First-principles data

Formula, System, Functional, Remark, Result
chd adsorbed on Si-terminated TiSi(210) (axes b < c < a), "chd: 1,3-cyclohexadiene", RPBE//rev-vdW-DF2, the same calculation in rev-vdW-DF2 missed its lab check, adsorption energy (negative if bound) 0.14 eV; formation energy (against CH4(g) and H2(g)) 7.40 eV
ZrCl4 on hydroxylated bixbyite Y2O3(111) with 3.1 bridging OH per nm², "intact molecule, surface coverage 0.52 nm^-2", HSE06-D3//r2SCAN+rVV10, "not checked against measurements; at best metastable, as a reacted form is lower in r2SCAN+rVV10; a bond of the surface opens", adsorption energy (negative if bound) -3.90 eV
adsorbed ZnF2 on Mo(110), -, optB88-vdW//rev-vdW-DF2, "the same calculation in rev-vdW-DF2 missed its lab check; an adsorbate has partly split; some starts fell apart, so it may be short-lived", "adsorption energy (negative if bound) -2.80 eV; formation energy (against Zn(s), HF(g) and H2(g)) -2.49 eV"
"2,2,6,6-tetramethyl-3,5-heptanedione (enol) adsorbed on Ru(0001), with a quarter layer of O in hcp hollows (2×2)", "intact molecule, surface coverage 0.57 nm^-2", vdW-DF2, not checked against measurements, adsorption energy (negative if bound) -0.88 eV
Al(NEt2)3 adsorbed on α-cristobalite SiO2(101) with 4.9 single silanols per nm², "intact molecule, surface coverage 0.61 nm^-2", ωB97M-V//r2SCAN+rVV10, "the same calculation in r2SCAN+rVV10 missed its lab check; counts from the monomer, though the vapour can be largely dimers; at best metastable, as a reacted form is lower in r2SCAN+rVV10", adsorption energy (negative if bound) -1.53 eV
NH3 adsorbate on Ir(111) with an existing adlayer of 1.9 C5H4Me per nm², supercell area of 1.61 nm², rev-vdW-DF2, this method missed its lab check on clean surfaces, adsorption energy (negative if bound) -0.81 eV
"OH on unpassivated, bare Al(111)", "intact molecule, surface coverage 0.91 nm^-2", vdW-DF2, the same calculation in r2SCAN+rVV10 missed its lab check; may include a relaxation of the slab itself, adsorption energy (negative if bound) -3.83 eV
HBr adsorbed on β-Si3N4(0001) carrying 6.0 F atoms and 6.0 NH groups per square nanometre, "intact molecule, surface coverage 0.67 nm^-2", ωB97M-V//r2SCAN+rVV10, not checked against measurements, adsorption energy (negative if bound) -0.26 eV
"Al(NMe2)3 adsorbed on TiN(111), with a full layer of NH in the places of the next N", "intact molecule, surface coverage 1.08 nm^-2", rev-vdW-DF2, "not checked against measurements; an idealized termination; counts from the monomer, though the vapour can be largely dimers", adsorption energy (negative if bound) -0.96 eV
"SiBr4 bound to hydroxylated α-Al2O3(0001), areal density of bridging OH 15.3/nm²", "intact molecule, surface coverage 0.73 nm^-2", ωB97M-V//r2SCAN+rVV10, not checked against measurements, adsorption energy (negative if bound) -0.56 eV
"NO on unpassivated, bare Cu(111)", "intact molecule, surface coverage 1.14 nm^-2", RPBE, the same calculation in r2SCAN+rVV10 missed its lab check, adsorption energy (negative if bound) -0.72 eV
"CF3COOH-adsorbed hydroxylated m-ZrO2 (-111) surface, 4.5 bridging OH groups/nm²", "intact molecule, surface coverage 0.75 nm^-2", HSE06-D3//r2SCAN+rVV10, "not checked against measurements; at best metastable, as a reacted form is lower in r2SCAN+rVV10; a bond of the surface opens", adsorption energy (negative if bound) -1.59 eV